DFT results

Sc2MnCdC (P4/mmm); r2SCAN; cell parameter a: 4.606 Å; length of lattice vector c: 3.954 Å; ρ: 5.331 g/cm³; mean nearest-neighbour distance: 2.319 Å
ScBr2I (C2/m), +2.4% (001) biaxial strain, out-of-plane dimension fixed; r2SCAN; hole eff. mass (directional harmonic avg.): 0.941 mₑ